At the r2SCAN level, rutile tantalum dioxide in P4$_{2}$/mnm, #136 (+2.25% shear strain between [001] and [100]) shows a density of states N(E) averaged over approximately E$_{F}$ ± 0.2 eV of 0.373 states/eV per atom.
According to PBEsol, Fe3Co2Ni in P4/mmm has a density of states N(E) averaged over approximately E$_{F}$ ± 0.2 eV of 1.036 states/eV per atom, a spin polarisation in the vicinity of the Fermi level of -72.73 % and a largest local spin magnetic moment μ$_{spin}$ of 2.721 μB.
According to LDA, Ni3SnPbS2 in R-3m (+3% biaxial strain in the (0001) plane) has a density of states N(E) averaged over approximately E$_{F}$ ± 0.2 eV of 0.499 states/eV per atom.
According to rSCAN, bcc platinum has a density of states N(E) averaged over approximately E$_{F}$ ± 0.2 eV of 0.887 states/eV per atom and a Fermi-surface average of v$_{F}$ of 7.445 10⁵ m/s.